Simulation summary

amorphous In-Ga-O with In:Ga = 1:5, Ga atom (bonded to 4 O; 3.32 Å from the defect) at an O vacancy holding one H (charge -1; as H on metal; the missing O was bonded to 1 In and 2 Ga; nearest metals Ga at 1.8 Å, In at 2.1 Å, Ga at 2.1 Å, Ga at 3.4 Å and Ga at 3.6 Å)
functional: r²SCAN
remark: such values missed their lab check; a learned potential made the glass; metals trap two of the electrons, and in HSE06 such forms are almost never as stable as charge +1
⁷¹Ga quadrupolar coupling constant C_Q: -17.2 MHz
electric-field-gradient (EFG) asymmetry η: 0.70

amorphous multicomponent oxide with In, Ga and Zn cations in a mole ratio of 1:4:1, Ga atom (bonded to 5 O; 3.36 Å from the defect) at an O vacancy holding one H (charge -1; as H on metal; the missing O was bonded to 1 In, 2 Ga and 1 Zn; nearest metals Ga at 1.7 Å, Zn at 2.1 Å, In at 2.3 Å, Ga at 2.6 Å and Ga at 3.4 Å)
functional: LAK on r2SCAN geometries
remark: such values missed their lab check; a learned potential made the glass; metals trap two of the electrons, and in HSE06 such forms are almost never as stable as charge +1; includes a lasting rearrangement of the glass
⁷¹Ga quadrupolar coupling constant C_Q: 11.7 MHz

amorphous Ga2O3, Ga atom (bonded to 4 O; 1.92 Å from the defect) at an O vacancy (charge +2; the missing O was bonded to 3 Ga; nearest metals Ga at 1.9 Å, Ga at 2.4 Å, Ga at 2.7 Å, Ga at 3.0 Å and Ga at 3.2 Å)
functional: HSE06 on r2SCAN geometries
remark: such values missed their lab check; a learned potential made the glass
⁷¹Ga quadrupolar coupling constant C_Q: -16.7 MHz

amorphous Ga-Zn-O with Ga:Zn = 2:1, Ga atom (bonded to 4 O; 2.30 Å from the defect) at interstitial H (charge +1; as a hydroxyl; nearest metals Ga at 2.3 Å, Ga at 2.6 Å, Ga at 2.7 Å, Ga at 3.1 Å and Ga at 3.3 Å)
functional: HSE06 on r2SCAN geometries
remark: such values missed their lab check; a learned potential made the glass; includes a lasting rearrangement of the glass
⁷¹Ga quadrupolar coupling constant C_Q: 18.6 MHz

amorphous multicomponent oxide with In, Ga and Zn cations in a mole ratio of 2:3:1, Ga atom (bonded to 4 O; 3.94 Å from the defect) at an O vacancy with one H 2.9 Å away (charge -1; as H on metal; the missing O was bonded to 2 In and 2 Ga; the metals nearest to the vacant site are Zn at 0.9 Å, In at 2.2 Å, In at 2.4 Å, Ga at 2.6 Å and Zn at 3.4 Å)
functional: HSE06 on r2SCAN geometries
remark: such values missed their lab check; a learned potential made the glass; metals trap two of the electrons, and in HSE06 such forms are almost never as stable as charge +1; the sign means little, as η is near 1
⁷¹Ga quadrupolar coupling constant C_Q: -12.2 MHz

amorphous In-Ga-O with In:Ga = 1:2, Ga atom (bonded to 4 O; 3.84 Å from the defect) at an O vacancy holding one H (charge +1; as H on metal; the missing O was bonded to 1 In and 2 Ga; nearest metals Ga at 1.8 Å, Ga at 1.9 Å, In at 2.1 Å, Ga at 3.0 Å and Ga at 3.3 Å)
functional: r²SCAN
remark: such values missed their lab check; a learned potential made the glass
⁷¹Ga quadrupolar coupling constant C_Q: -17.3 MHz
electric-field-gradient (EFG) asymmetry η: 0.60

amorphous multicomponent oxide with In, Ga and Zn cations in a mole ratio of 1:3:2, Ga atom (bonded to 5 O; to 4 O without the defect; 2.87 Å from the defect) at interstitial H (charge -1; as a hydroxyl; nearest metals Ga at 2.5 Å, Zn at 2.5 Å, Zn at 2.6 Å, Ga at 2.7 Å and In at 2.9 Å)
functional: LAK on r2SCAN geometries
remark: such values missed their lab check; a learned potential made the glass; metals trap two of the electrons, and in HSE06 such forms are almost never as stable as charge +1; includes a lasting rearrangement of the glass
⁷¹Ga quadrupolar coupling constant C_Q: 11.5 MHz

amorphous multicomponent oxide with In, Ga and Zn cations in a mole ratio of 2:1:3, Ga atom (bonded to 4 O; to 5 O without the defect; 2.15 Å from the defect) at an O vacancy (charge 0; the missing O was bonded to 2 In, 1 Ga and 1 Zn; nearest metals In at 1.7 Å, Zn at 1.9 Å, Ga at 2.1 Å, In at 2.7 Å and Zn at 3.7 Å)
functional: HSE06 on r2SCAN geometries
remark: such values missed their lab check; a learned potential made the glass
⁷¹Ga quadrupolar coupling constant C_Q: 26.4 MHz

amorphous multicomponent oxide with In, Ga and Zn cations in a mole ratio of 3:2:1, Ga atom (bonded to 5 O; 2.69 Å from the defect) at an O vacancy holding one H (charge +1; as H on metal; the missing O was bonded to 2 In, 1 Ga and 1 Zn; nearest metals In at 2.0 Å, In at 2.1 Å, Ga at 2.7 Å, Zn at 2.9 Å and Zn at 3.0 Å)
functional: LAK on r2SCAN geometries
remark: such values missed their lab check; a learned potential made the glass
⁷¹Ga quadrupolar coupling constant C_Q: -18.7 MHz

amorphous Ga-Zn-O with Ga:Zn = 5:1, Ga atom (bonded to 4 O; 3.86 Å from the defect) at interstitial H (charge +1; as a hydroxyl; nearest metals Ga at 2.3 Å, Ga at 2.4 Å, Ga at 2.5 Å, Ga at 2.6 Å and Ga at 3.4 Å)
functional: r²SCAN
remark: such values missed their lab check; a learned potential made the glass; includes a lasting rearrangement of the glass
⁷¹Ga quadrupolar coupling constant C_Q: 21.5 MHz
electric-field-gradient (EFG) asymmetry η: 0.19

amorphous multicomponent oxide with In, Ga and Zn cations in a mole ratio of 5:1:3, Ga atom (bonded to 4 O; 3.62 Å from the defect) at an O vacancy (charge +2; the missing O was bonded to 2 In and 2 Zn; nearest metals In at 2.3 Å, In at 2.5 Å, Zn at 2.5 Å, Zn at 2.7 Å and Zn at 2.8 Å)
functional: HSE06 on r2SCAN geometries
remark: such values missed their lab check; a learned potential made the glass; includes a lasting rearrangement of the glass; the sign means little, as η is near 1
⁷¹Ga quadrupolar coupling constant C_Q: 21.3 MHz

amorphous multicomponent oxide with In, Ga and Zn cations in a mole ratio of 1:3:6, Ga atom (bonded to 4 O; 3.92 Å from the defect) at an O vacancy (charge 0; the missing O was bonded to 2 Ga and 2 Zn; nearest metals Ga at 1.5 Å, Zn at 1.6 Å, Zn at 2.3 Å, Ga at 2.7 Å and Ga at 3.5 Å)
functional: LAK on r2SCAN geometries
remark: such values missed their lab check; a learned potential made the glass
⁷¹Ga quadrupolar coupling constant C_Q: 20.0 MHz